B3LYP predicts that wolframite-type gallium tantalate (+2.4% (001) biaxial strain) has a lowest optical phonon at the zone centre (negative if imaginary) of 102.9 cm⁻¹.

r2SCAN+rVV10 predicts that MoN2F4 (P-1) (at 4 gigapascals) has a lowest optical phonon at the zone centre (negative if imaginary) of 42.86 cm⁻¹.

SevenNet-l3i5+D3(BJ) (machine-learned potential) gives stannite Cu2CdSiTe4 (+2% (110) biaxial strain) a lowest optical phonon at the zone centre (negative if imaginary) of 41.23 cm⁻¹.

DFT (PBEsol) gives Mg4ZnAl (I422) a lowest optical phonon at the zone centre (negative if imaginary) of 107.7 cm⁻¹, a resistivity from phonons at 300 K (in the basal plane) of 8.421 μΩ cm, a resistivity from phonons at 300 K (along c) of 6.615 μΩ cm, an electron-phonon coupling constant λ of 0.344 and an electrons' mean free path at 300 K of 14.99 nm.